{"compound": "an adlayer of atomic H on Si-terminated Mo3Si(110)", "system": "1.35 nm² cell", "method": "rev-vdW-DF2", "remark": "not checked against measurements", "mean formation energy per adsorbate (0.7 per nm², against H2(g)) [eV]": -0.10, "mean formation energy per adsorbate (14.8 per nm², against H2(g)) [eV]": -0.14, "mean formation energy per adsorbate (17.7 per nm², against H2(g)) [eV]": -0.14}
{"compound": "NH₂ adlayer on the Al-terminated Al₃Ta (110) facet", "system": "simulation cell of 1.4 nm² in the surface plane", "method": "optB88-vdW//rev-vdW-DF2", "remark": "not checked against measurements", "mean formation energy per adsorbate (0.7 per nm², against NH3(g) and H2(g)) [eV]": -1.26, "mean formation energy per adsorbate (2.9 per nm², against NH3(g) and H2(g)) [eV]": -1.17, "mean formation energy per adsorbate (4.3 per nm², against NH3(g) and H2(g)) [eV]": -1.10, "mean formation energy per adsorbate (5.7 per nm², against NH3(g) and H2(g)) [eV]": -1.02, "mean formation energy per adsorbate (7.2 per nm², against NH3(g) and H2(g)) [eV]": -0.95}
{"compound": "NH(ads) on Mo(111)", "system": "simulation cell of 1.2 nm² in the surface plane", "method": "rev-vdW-DF2", "mean formation energy per adsorbate (0.8 per nm², against NH3(g) and H2(g)) [eV]": -0.94, "mean formation energy per adsorbate (3.3 per nm², against NH3(g) and H2(g)) [eV]": -1.05, "mean formation energy per adsorbate (5.8 per nm², against NH3(g) and H2(g)) [eV]": -0.94, "mean formation energy per adsorbate (7.5 per nm², against NH3(g) and H2(g)) [eV]": -0.88}
{"compound": "adlayer of CH₃C on the Si termination of C54-structured TiSi₂(111)", "system": "simulation cell of 1.36 nm² in the surface plane", "method": "RPBE//rev-vdW-DF2", "remark": "not checked against measurements; the surface itself rearranges; at best metastable in rev-vdW-DF2", "mean formation energy per adsorbate (10.3 per nm², against CH4(g) and H2(g)) [eV]": 3.26}
{"compound": "SiF adlayer on the Si-terminated HfSi(210) surface (b < c < a)", "system": "simulation cell of 1.07 nm² in the surface plane", "method": "rev-vdW-DF2", "remark": "not checked against measurements; at best metastable in rev-vdW-DF2", "mean formation energy per adsorbate (0.9 per nm², against HF(g), SiH4(g) and H2(g)) [eV]": -1.25}
{"compound": "CHC adsorbed on Si/Ti-terminated Ti₅Si₃(0001)", "system": "simulation cell of 1.44 nm² in the surface plane", "method": "RPBE//rev-vdW-DF2", "remark": "not checked against measurements; the surface itself rearranges; a forced packing, past saturation; its magnetic state may differ from rev-vdW-DF2's; the program warned about an electronic state", "mean formation energy per adsorbate (9.0 per nm², against CH4(g) and H2(g)) [eV]": 3.85}
{"compound": "atomic Nb adlayer on Si-terminated NbSi₂(101̄2)", "system": "simulation cell of 1.53 nm² in the surface plane", "method": "optB88-vdW//rev-vdW-DF2", "remark": "not checked against measurements; the surface itself rearranges; lies above a mixture of thinner and denser layers in rev-vdW-DF2", "mean formation energy per adsorbate (2.6 per nm², against Nb(s)) [eV]": 0.26}
{"compound": "atomic F adlayer on N-terminated ε-TaN(101̄1)", "system": "simulation cell of 1.12 nm² in the surface plane", "method": "RPBE//rev-vdW-DF2", "remark": "not checked against measurements; the surface itself rearranges", "mean formation energy per adsorbate (14.3 per nm², against F2(g)) [eV]": -3.65}
{"compound": "atomic carbon overlayer on the rhodium (211) surface", "system": "simulation cell of 1.07 nm² in the surface plane", "method": "rev-vdW-DF2", "mean formation energy per adsorbate (0.9 per nm², against CH4(g) and H2(g)) [eV]": 0.93, "mean formation energy per adsorbate (3.7 per nm², against CH4(g) and H2(g)) [eV]": 1.16}
{"compound": "an adlayer of atomic Si on Co/Si-terminated CoSi2(110)", "system": "1.21 nm² cell", "method": "rev-vdW-DF2", "remark": "not checked against measurements; lies above a mixture of thinner and denser layers in rev-vdW-DF2", "mean formation energy per adsorbate (2.5 per nm², against SiH4(g) and H2(g)) [eV]": -0.27, "mean formation energy per adsorbate (4.9 per nm², against SiH4(g) and H2(g)) [eV]": -0.30, "mean formation energy per adsorbate (7.4 per nm², against SiH4(g) and H2(g)) [eV]": -0.29, "mean formation energy per adsorbate (9.9 per nm², against SiH4(g) and H2(g)) [eV]": -0.31}
{"compound": "Cp/NiAl(110) (Al/Ni-terminated)", "system": "simulation cell of 0.94 nm² in the surface plane", "method": "RPBE//rev-vdW-DF2", "remark": "not checked against measurements", "mean formation energy per adsorbate (1.1 per nm², against CH4(g) and H2(g)) [eV]": 7.09, "mean formation energy per adsorbate (2.1 per nm², against CH4(g) and H2(g)) [eV]": 7.23, "mean formation energy per adsorbate (3.2 per nm², against CH4(g) and H2(g)) [eV]": 7.31, "mean formation energy per adsorbate (4.3 per nm², against CH4(g) and H2(g)) [eV]": 7.54, "mean formation energy per adsorbate (5.3 per nm², against CH4(g) and H2(g)) [eV]": 8.15}
{"compound": "SiH(ads) on Pt(111)", "system": "simulation cell of 1.29 nm² in the surface plane", "method": "rev-vdW-DF2", "remark": "the surface itself rearranges; may be far too high, as forms that rebuild the surface were set aside", "mean formation energy per adsorbate (7.8 per nm², against SiH4(g) and H2(g)) [eV]": -1.89}
{"compound": "CN/PtSi(011), Si-terminated (axes b < a < c)", "system": "simulation cell of 1.58 nm² in the surface plane", "method": "r2SCAN+rVV10//rev-vdW-DF2", "remark": "not checked against measurements; the surface itself rearranges", "mean formation energy per adsorbate (5.7 per nm², against CH4(g), NH3(g) and H2(g)) [eV]": 2.74, "mean formation energy per adsorbate (6.3 per nm², against CH4(g), NH3(g) and H2(g)) [eV]": 2.85}
{"compound": "adlayer of iPr-amd on Cu(111)", "system": "1.41 nm² cell, iPr-amd: N,N'-diisopropylacetamidinate", "method": "RPBE//rev-vdW-DF2", "remark": "not checked against measurements; the surface itself rearranges; at best metastable in rev-vdW-DF2; a forced packing, past saturation", "mean formation energy per adsorbate (2.8 per nm², against CH4(g), NH3(g) and H2(g)) [eV]": 13.00}
{"compound": "Cp/NiSi(111) (Ni/Si-terminated)", "system": "simulation cell of 1.16 nm² in the surface plane", "method": "RPBE//rev-vdW-DF2", "remark": "not checked against measurements; the surface itself rearranges", "mean formation energy per adsorbate (3.5 per nm², against CH4(g) and H2(g)) [eV]": 6.64, "mean formation energy per adsorbate (4.3 per nm², against CH4(g) and H2(g)) [eV]": 6.97}
{"compound": "OH adsorbed on Al/Rh-terminated RhAl(110)", "system": "simulation cell of 1.01 nm² in the surface plane", "method": "optB88-vdW//rev-vdW-DF2", "remark": "not checked against measurements; the surface itself rearranges", "mean formation energy per adsorbate (9.9 per nm², against H2O(g) and H2(g)) [eV]": -0.85, "mean formation energy per adsorbate (11.9 per nm², against H2O(g) and H2(g)) [eV]": -0.86, "mean formation energy per adsorbate (13.8 per nm², against H2O(g) and H2(g)) [eV]": -0.82}
{"compound": "an adlayer of CH on Si-terminated tetragonal MoSi2(112)", "system": "1.24 nm² cell", "method": "optB88-vdW//rev-vdW-DF2", "remark": "not checked against measurements; the surface itself rearranges", "mean formation energy per adsorbate (4.8 per nm², against CH4(g) and H2(g)) [eV]": 1.01, "mean formation energy per adsorbate (6.5 per nm², against CH4(g) and H2(g)) [eV]": 1.05, "mean formation energy per adsorbate (8.1 per nm², against CH4(g) and H2(g)) [eV]": 1.12, "mean formation energy per adsorbate (10.5 per nm², against CH4(g) and H2(g)) [eV]": 1.28, "mean formation energy per adsorbate (12.1 per nm², against CH4(g) and H2(g)) [eV]": 1.48}
{"compound": "θ-CuAl₂(001) slab with Al termination and a NH adsorbate layer", "system": "simulation cell of 1.46 nm² in the surface plane", "method": "rev-vdW-DF2", "remark": "not checked against measurements; the surface itself rearranges; at best metastable in rev-vdW-DF2; lies above a mixture of thinner and denser layers in rev-vdW-DF2", "mean formation energy per adsorbate (12.3 per nm², against NH3(g) and H2(g)) [eV]": -0.95}
{"compound": "CH adlayer on the Si-terminated NiSi₂ (111) facet", "system": "simulation cell of 1.15 nm² in the surface plane", "method": "rev-vdW-DF2", "remark": "not checked against measurements; the surface itself rearranges; lies above a mixture of thinner and denser layers in rev-vdW-DF2", "mean formation energy per adsorbate (3.5 per nm², against CH4(g) and H2(g)) [eV]": 1.74}
{"compound": "an adlayer of CN on Si-terminated TiSi(210) (axes b < c < a)", "system": "0.97 nm² cell", "method": "RPBE//rev-vdW-DF2", "remark": "not checked against measurements", "mean formation energy per adsorbate (9.2 per nm², against CH4(g), NH3(g) and H2(g)) [eV]": 3.32}
{"compound": "adlayer of TiCp on Al-terminated γ-TiAl(110)", "system": "simulation cell of 1.37 nm² in the surface plane", "method": "rev-vdW-DF2", "remark": "not checked against measurements; the program warned about an electronic state", "mean formation energy per adsorbate (1.5 per nm², against Ti(s), CH4(g) and H2(g)) [eV]": 3.75}
{"compound": "adlayer of dmap on Ni(111)", "system": "0.85 nm² cell, dmap: 1-dimethylamino-2-propoxide", "method": "r2SCAN+rVV10//rev-vdW-DF2", "remark": "not checked against measurements; its magnetic state may differ from rev-vdW-DF2's", "mean formation energy per adsorbate (3.5 per nm², against CH4(g), H2O(g), NH3(g) and H2(g)) [eV]": 3.91, "mean formation energy per adsorbate (4.7 per nm², against CH4(g), H2O(g), NH3(g) and H2(g)) [eV]": 4.21}
{"compound": "CH* adlayer on Si-terminated ZrSi₂(021) (cell axes c < a < b)", "system": "simulation cell of 0.92 nm² in the surface plane", "method": "r2SCAN+rVV10//rev-vdW-DF2", "remark": "not checked against measurements", "mean formation energy per adsorbate (1.1 per nm², against CH4(g) and H2(g)) [eV]": 0.73, "mean formation energy per adsorbate (4.4 per nm², against CH4(g) and H2(g)) [eV]": 0.94, "mean formation energy per adsorbate (6.6 per nm², against CH4(g) and H2(g)) [eV]": 1.24}
{"compound": "an adlayer of CHC on Si-terminated MnP-type RhSi(011) (axes b < a < c)", "system": "1.58 nm² cell", "method": "rev-vdW-DF2", "remark": "not checked against measurements; the surface itself rearranges; at best metastable in rev-vdW-DF2", "mean formation energy per adsorbate (12.6 per nm², against CH4(g) and H2(g)) [eV]": 4.35}
{"compound": "adlayer of atomic Sc on Sc/Si-terminated ScSi(010) (axes c < a < b)", "system": "simulation cell of 1.16 nm² in the surface plane", "method": "RPBE//rev-vdW-DF2", "remark": "not checked against measurements; the program warned about an electronic state", "mean formation energy per adsorbate (10.3 per nm², against Sc(s)) [eV]": 0.22}
{"compound": "SiH₃ adlayer on the Si-terminated WSi₂(112) surface (tetragonal phase)", "system": "simulation cell of 1.24 nm² in the surface plane", "method": "r2SCAN+rVV10//rev-vdW-DF2", "remark": "not checked against measurements; at best metastable in rev-vdW-DF2", "mean formation energy per adsorbate (0.8 per nm², against SiH4(g) and H2(g)) [eV]": -0.90}
{"compound": "CN/IrSi(011), Si-terminated (axes b < a < c)", "system": "simulation cell of 1.57 nm² in the surface plane", "method": "RPBE//rev-vdW-DF2", "remark": "not checked against measurements; the surface itself rearranges; lies above a mixture of thinner and denser layers in rev-vdW-DF2", "mean formation energy per adsorbate (8.9 per nm², against CH4(g), NH3(g) and H2(g)) [eV]": 3.18}
{"compound": "Al* on Al/Ru-terminated RuAl(110)", "system": "simulation cell of 1.01 nm² in the surface plane", "method": "RPBE//rev-vdW-DF2", "remark": "not checked against measurements", "mean formation energy per adsorbate (11.8 per nm², against Al(s)) [eV]": -0.65, "mean formation energy per adsorbate (15.8 per nm², against Al(s)) [eV]": -0.50}
{"compound": "atomic nitrogen overlayer on the cobalt (0001) surface", "system": "simulation cell of 0.85 nm² in the surface plane", "method": "optB88-vdW//rev-vdW-DF2", "remark": "not checked against measurements", "mean formation energy per adsorbate (14.1 per nm², against N2(g)) [eV]": 0.25, "mean formation energy per adsorbate (15.3 per nm², against N2(g)) [eV]": 0.42, "mean formation energy per adsorbate (16.5 per nm², against N2(g)) [eV]": 0.56}
{"compound": "an adlayer of CH3C on Ru(0001)", "system": "1.02 nm² cell", "method": "rev-vdW-DF2", "remark": "a forced packing, past saturation", "mean formation energy per adsorbate (12.8 per nm², against CH4(g) and H2(g)) [eV]": 1.95}
{"compound": "surface-bound CHC on the mixed Ru/Si-terminated (110) plane of RuSi with the CsCl crystal structure", "system": "simulation cell of 0.97 nm² in the surface plane", "method": "RPBE//rev-vdW-DF2", "remark": "not checked against measurements; the surface itself rearranges; at best metastable in rev-vdW-DF2", "mean formation energy per adsorbate (9.3 per nm², against CH4(g) and H2(g)) [eV]": 4.61}
{"compound": "Al(CH₃) adlayer on the Al-terminated Al₃Ti (110) facet", "system": "simulation cell of 1.4 nm² in the surface plane", "method": "optB88-vdW//rev-vdW-DF2", "remark": "not checked against measurements", "mean formation energy per adsorbate (0.7 per nm², against Al(s), CH4(g) and H2(g)) [eV]": -0.05, "mean formation energy per adsorbate (2.9 per nm², against Al(s), CH4(g) and H2(g)) [eV]": 0.03, "mean formation energy per adsorbate (4.3 per nm², against Al(s), CH4(g) and H2(g)) [eV]": 0.05, "mean formation energy per adsorbate (5.7 per nm², against Al(s), CH4(g) and H2(g)) [eV]": 0.05, "mean formation energy per adsorbate (8.6 per nm², against Al(s), CH4(g) and H2(g)) [eV]": 0.15, "mean formation energy per adsorbate (10.0 per nm², against Al(s), CH4(g) and H2(g)) [eV]": 0.33}